DFT (PBEsol) predicts that the In(Mg) defect in orthorhombic MgO₃V (space group Cmcm, no. 63) (substituted fraction x = 1/6) has a substitution energy of 4.4 eV. MACE-MPA-0+D3(BJ) (machine-learned potential) predicts that a 2D sheet of orthorhombic BrGaS (space group Pmn2₁, no. 31) (N = 2 layers) has an energy of cleavage of 0.3 J/m². PBEsol+SOC gives tetragonal ClNU (100) (space group P4/nmm, no. 129) (7.6-Å-thick slab) a net magnetization of 0.6 Bohr magnetons per atom. DFT (PBEsol) gives the (100) surface of YCu2Ga2 (space group P4/nmm) (6.1 Å film) a density of states within about 0.2 eV of the Fermi energy of 0.687 states/eV per atom. SevenNet-l3i5 (machine-learned potential) predicts that the Se(As) defect in tetragonal As₄BeGe₂Zn (space group I4̄2m, no. 121) (substituted fraction x = 1/16) has a substitution energy of -0.5 eV. DFT (r2SCAN) gives tetragonal CoPdPt₄ (110) (space group P4/mmm, no. 123) (7.7-Å-thick slab) a net magnetization of 0.6 Bohr magnetons per atom. r2SCAN+rVV10 gives the neutral Co(Li) defect in monoclinic CoLiO₄P (space group C2/c, no. 15) (supercell size: 42 atoms) a net spin magnetization integrated over the cell of 20 Bohr magnetons and a largest single-site spin moment (m_max) of 2.612 Bohr magnetons. SOGGA predicts that the (10-10) surface of Sc3Ir2Co (space group P-3m1) (11.6 Å film) has a density of states within about 0.2 eV of the Fermi energy of 0.589 states/eV per atom, a spin polarization around the Fermi energy of -1.95 % and a largest single-site spin moment (m_max) of 0.719 Bohr magnetons.